Computed values

MgPb4S5 (Immm) by DFT (r2SCAN) => average electron effective mass 0.24 mₑ
B19 VPt, under uniaxial strain of +0.8% in the [010] direction by DFT (r2SCAN) => density of electronic states g(E) within roughly 0.2 eV on either side of the Fermi level 0.969 states/eV per atom, average Fermi velocity 3.242 10⁵ m/s, E(ε) − E(0) 1.254 meV/atom, σ (uniaxial, tension positive) 3.724 GPa
Sr2Ca2AsS2Cl (Imm2, orthorhombic) by PET-MAD-S 1.6 (machine-learned potential) => K0 47 GPa
Ge3Pb11 (R3m, rhombohedral) by DFT (r2SCAN) => E_form 0.22 eV atom⁻¹
CdBe4SSe4 (I-4m2, tetragonal) by hybrid DFT (HSE06) => calculated smallest valence-to-conduction band gap at the same k-point 3.195 eV
ordered ZnS0.5Te0.5 (R3m, rhombohedral) by hybrid DFT (HSE06) => calculated smallest valence-to-conduction band gap at the same k-point 1.235 eV
LaBiO2Se (P21/m), -3% uniaxial strain along [001] by DFT (PBEsol) => E(ε) − E(0) 6.413 meV/atom, σ (uniaxial, tension positive) -3.272 GPa
IrRhZnGa (F-43m, cubic) by r²SCAN+SOC => density of electronic states g(E) within roughly 0.2 eV on either side of the Fermi level 0.244 states/eV per atom, average Fermi velocity 8.904 10⁵ m/s